Computed values

We ran r²SCAN on monoclinic Na2CrO2 (#11) and found that its net magnetic moment μ is 0.09 μ_B/atom. We ran r²SCAN+U on cubic BaSrBiFeO6 (#216) and found that its max. atomic moment is 3.92 μB, its spontaneous magnetization is 0.00 T and its energy of the lowest non-ferromagnetic order relative to the ferromagnetic state is -129 meV per magnetic atom. We ran DD-RSH-CAM with spin-orbit coupling on orthorhombic TlCaCl3 (#63) and found that its computed lowest direct band-to-band transition energy minus band gap in DD-RSH-CAM is 0.28 eV. We ran r²SCAN on Na3SrMnO5 (P1) and found that its mean atomic volume is 12.9 A^3/atom.